## Mn2FeB2 in No. 127, point defect S_B, 25% S
r²SCAN results
DOS near EF (about ±0.4 eV): 0.413 states/eV per atom
spin polarization ratio near the Fermi energy: 8.72 %
total spin magnetic moment of the cell: 15.63 μB
largest on-site spin moment: 3.055 μB

## BaPtZn4 in Pmma
r2SCAN+D3(BJ)-ATM+SOC results
DOS near EF (about ±0.4 eV): 0.448 states/eV per atom

## CdIrAlSn in No. 36
WC results
DOS near EF (about ±0.4 eV): 0.337 states/eV per atom

## Ag2Cu in No. 12, point defect Cd_Ag (site 3 of 3), 1 in 24
SG4 results
DOS near EF (about ±0.4 eV): 0.287 states/eV per atom